DFT results

- bare Ge(100), with buckled dimers (p(2×2)) versus amorphous SiO2 with 4.1 OH per nm², initial uptake of SiCl4 with no inhibitor, precursor at 10 Pa: transition-state theory on HSE06-D3(BJ)//r²SCAN+rVV10 (no better than guessing on published processes) (remark: r2SCAN+rVV10 missed its lab check on sticking probabilities; first steps on ideal surfaces, not a film's selectivity; one patch of a glass that a learned potential made; the limits are for a further step that takes 1 s or no time; the reference surface relaxed to a lower form; the slab has a lower form; this approach missed its lab check on selectivity; uptake on bare Ge may be too low) upper bound on log₁₀[r<sub>uptake</sub>(bare Ge)/r<sub>uptake</sub>(SiO<sub>2</sub>)] at T = 600 °C 4.4